- PtCu2Al (space group Fm-3m, #225): PBEsol enthalpy of formation -0.4 eV per atom